{"formula": "zinc-blende AlP", "case": "point defect Hᵢ, charge +1", "xc": "DFT-HSE06", "remark": "rough, as an atom is too loosely held to be harmonic", "stretching force constant between H and P (the nearest P) [eV/Å²]": 18.0, "stretching force constant between H and Al (the nearest Al) [eV/Å²]": 1.2, "stretching force constant between H and Al (the 2nd nearest Al) [eV/Å²]": 0.3, "stretching force constant between H and P (the 2nd to 3rd nearest P) [eV/Å²]": 0.5, "stretching force constant between H and Al (the 3rd to 4th nearest Al) [eV/Å²]": 0.0}